Within SevenNet-l3i5 (machine-learned potential), YPt2Ga [P63/mmc] is found to have a lowest optical phonon at the zone centre (negative if imaginary) of 34.74 cm⁻¹.
Within GGA-PBEsol, intermetallic In6GaBi2 [C2/m] is found to have a lowest optical phonon at the zone centre (negative if imaginary) of 19.29 cm⁻¹.
intermetallic Ti8Ta6Al [R-3] was studied in EAM (force field), where its lowest optical phonon at the zone centre (negative if imaginary) equals 13.84 cm⁻¹.
Within PET-OMat-S (machine-learned potential), CaAgCuSi2 [I-4m2] is found to have a lowest optical phonon at the zone centre (negative if imaginary) of 106.3 cm⁻¹.